Simulation summary

Formula  Space group  System  Functional  Magnetic moment of the chromium atom in the minimum-energy configuration [μB]
V<sub>2</sub>AlC (vanadium aluminum carbide)  P6<sub>3</sub>/mmc, no. 194  vacancy-assisted chromium migration, substitutional on the Al site, paired with V_Al  optB86b-vdW on r²SCAN geometries  1.67